First-principles data

We ran PBEsol on HSE06 geometries on a N atom occupying an O lattice site complexed with a C atom occupying an O lattice site in monoclinic hafnium dioxide (charge +2, spin 1/2, on the O site with 3 Hf at a mean 2.08 Å and the O site with 3 Hf at a mean 2.08 Å, about C1 symmetry, nucleus: C with 1 N at 1.24 Å and 2 Hf at 2.27 to 2.38 Å, part of the defect and with the most spin) and found that its ¹³C isotropic hyperfine parameter a_iso is 22.4 MHz, its b(¹³C) (where A∥ = a + 2b) is 35.9 MHz and its atomic spin population (Voronoi partitioning) is 0.380 electrons.
When an O atom (bonded to 1 In and 3 Zn at 1.96 to 2.09 Å) in amorphous-phase InGaZnO₄ (defect-free, melt-quenched sample 5) is calculated with HSE06 on r2SCAN geometries (remark: such values missed their lab check; a learned potential made the glass), the ¹⁷O quadrupole coupling C_Q (eQV_zz/h) is -2.56 MHz.